Computed values

Crystal, Symmetry, Theory, Cell volume per atom [Å3/atom]
Ga1 In1 Na2 S4, I-42m, TPSSh, 25.2
Ga1 In4 P2 Sb3, R3m, GGA-PBEsol, 29.6